Crystal; Symmetry; System; Method; Remark; Result
monoclinic HfO2; -; P_O center, oxygen site having 4 hafnium neighbours, mean distance 2.20 Å, excess of spin-up over spin-down worth 0 μB at charge +3 and 1 μB at charge +2, charge +2 relaxed to a metastable form; DD-r2SCAN; "it has rearranged away from the named sites; one charge is never the lowest (negative U); the host also self-traps holes; such values missed their lab check"; "vertical emission energy for radiative capture of a hole by the defect in charge state +2 3.72 eV; vertical excitation energy from the VBM to the defect level, initial charge state +3 6.04 eV"
alpha-quartz SiO2; P3221; Hf on Si's site next to interstitial H, net spin 1 μB at charge 0 and 0 μB at charge -1, in a metastable form at charge 0; DD-r2SCAN; "one charge is never the lowest (negative U); such values missed their lab check"; "Eem^vert (e⁻ capture, initial q = 0) 1.48 eV; Franck-Condon photoionization energy for electron release from charge -1 6.78 eV; vertical emission energy for radiative capture of a hole by the defect in charge state -1 3.80 eV; vertical excitation energy from the VBM to the defect level, initial charge state 0 9.10 eV"
monoclinic ZrO2; P21/c, no. 14; W_Zr center, total magnetization (μB): 0 for q = +2, 1 for q = +1; HISS; "the host also self-traps holes; such values missed their lab check"; "vertical emission energy for radiative capture of a hole by the defect in charge state +1 2.30 eV; vertical excitation energy from the VBM to the defect level, initial charge state +2 4.30 eV"
GaN; -; Na_Ga center, total magnetization (μB): 2 for q = 0, 1 for q = -1; r²SCAN; such energies were too low in their lab check; "Eem^vert (e⁻ capture, initial q = 0) 1.64 eV; Franck-Condon photoionization energy for electron release from charge -1 2.14 eV; vertical emission energy for radiative capture of a hole by the defect in charge state -1 0.23 eV; vertical excitation energy from the VBM to the defect level, initial charge state 0 0.73 eV"